First-principles data

the gas-phase reaction Ir(MeCp)(C4H6) → Ir(MeCp) + butadiene (C4H6: butadiene) was studied in r2SCAN-D4//PBE0-D3(BJ) (remark: not checked against measurements), where its BDE at 298 K equals 448.9 kJ/mol. the gas-phase reaction BeEt2 → BeEt + Et was studied in r2SCAN-D4//PBE0-D3(BJ) (remark: not checked against measurements), where its BDE at 298 K equals 326.8 kJ/mol. the gas-phase reaction Si(OiPr)4 → Si(OiPr)3 + OiPr was studied in CCSD(T)//PBE0-D3(BJ) (remark: not checked against measurements), where its BDE at 298 K equals 540.3 kJ/mol. Within ωB97M-V//PBE0-D3(BJ), the gas-phase reaction CCl4 → CCl3 + Cl is found to have a BDE at 298 K of 286.8 kJ/mol, a ΔG_r at 298 K and 1 bar of 240 kJ/mol, a ΔG_r at 500 K and 1 bar of 208 kJ/mol and a ΔG_r at 700 K and 1 bar of 176 kJ/mol.